DFT results

r2SCAN+rVV10 run on orthorhombic SrSc2Sn2Se (space group No. 59), (001) surface plane finished: work function = 1.9 eV
r2SCAN run on trigonal NaTa3N4 (space group No. 164), (01-12) surface plane finished: work function = 3.6 eV
r2SCAN run on monoclinic Ta7N9 (space group No. 12), (10-1) surface plane finished: work function = 3.5 eV
r2SCAN+rVV10 run on tetragonal LiRh4In5 (space group No. 83), (121) surface plane finished: work function = 4.5 eV
r2SCAN run on orthorhombic NiGe2 (space group No. 58), (010) surface plane, spin-unpolarized finished: work function = 4.5 eV
r2SCAN run on trigonal V2SiSe2 (space group No. 164), (0001) surface plane finished: work function = 5.2 eV
r2SCAN run on L12 ZrRh3, (110) surface plane finished: work function = 4.2 eV
r2SCAN run on MoAs2Se (space group P-1), (001) surface finished: work function = 4.6 eV
r2SCAN run on Ni2Ga2Ge (space group P-3m1), (11-20) surface, no spin finished: work function = 4.7 eV
r2SCAN run on rhombohedral ordered Hf2IrPdSnSb0.5As0.5 (space group No. 160), (11-20) surface plane finished: work function = 4.2 eV
r2SCAN run on ScTi6Ru7 (space group R-3), (11-20) surface finished: work function = 3.8 eV
r2SCAN run on orthorhombic Zr3Ga (space group No. 51), (001) surface plane finished: work function = 3.4 eV
r2SCAN+rVV10 run on rhombohedral Sc5N4 (space group No. 166), (10-17) surface plane finished: work function = 2.9 eV
PBEsol run on trigonal Th2O2S (space group No. 164), (10-14) surface plane finished: work function = 2.2 eV
r2SCAN run on Cu2NiSiTe4 (space group I-42m), (001) surface finished: work function = 4.9 eV
r2SCAN run on SrSc2Hf2N5 (space group C2/m), (101) surface finished: work function = 1.8 eV
r2SCAN run on orthorhombic TbNi2P (space group No. 62), (110) surface plane, spin-unpolarized finished: work function = 3.5 eV
r2SCAN run on W5Si6 (space group I4/mmm), (105) surface finished: work function = 4.9 eV
r2SCAN run on Fe4Ni5Al10 (space group P4/m), (311) surface finished: work function = 4.7 eV
r2SCAN run on Heusler Ru2TiAl (space group Fm-3m), (210) surface finished: work function = 4.1 eV
r2SCAN run on ZrGa2 (space group P63/mmc), (10-11) surface finished: work function = 4.1 eV
r2SCAN run on tetragonal Mn4Al5Bi (space group No. 129), (001) surface plane finished: work function = 4.1 eV
r2SCAN run on orthorhombic Hf3GeSi5 (space group No. 63), (001) surface plane finished: work function = 4.3 eV
r2SCAN run on CsScAu2Sb2 (space group P63/mmc), (0001) surface finished: work function = 0.9 eV
r2SCAN run on orthorhombic V4Mo3Tc (space group No. 47), (121) surface plane finished: work function = 4.2 eV
r2SCAN run on Ta5C4H (space group I4/m), (130) surface finished: work function = 3.6 eV
r2SCAN run on trigonal Pd20In4B3 (space group No. 164), (10-12) surface plane finished: work function = 4.5 eV
r2SCAN run on tetragonal Cu2GaO4 (space group No. 141), (112) surface plane finished: work function = 5.9 eV
r2SCAN+rVV10 run on trigonal Os2Si (space group No. 164), (0001) surface plane finished: work function = 5.0 eV
r2SCAN run on trigonal RuIrZn6 (space group No. 164), (11-20) surface plane finished: work function = 4.4 eV
r2SCAN run on CsAu4Sb12 (space group Im-3), (100) surface finished: work function = 4.2 eV
r2SCAN run on tetragonal NaCu2Si2 (space group No. 139), (100) surface plane finished: work function = 4.2 eV